We ran r²SCAN+rVV10 on NbON (I41md) and found that its wavenumber of the lowest optical phonon at the Γ point is 92 cm-1, its maximum phonon frequency ω_max at Γ (with NAC) is 856 cm-1 and its average frequency of the IR-active modes is 145 cm-1.
When YRh2Zn3 (Cmm2, No. 35) is calculated with DFT (PBEsol), the wavenumber of the lowest optical phonon at the Γ point is 31 cm-1, the maximum phonon frequency ω_max at the Gamma point (no NAC) is 291 cm-1 and the frequency ω for in-phase motion of yttrium and its periodic copies is 105 cm-1.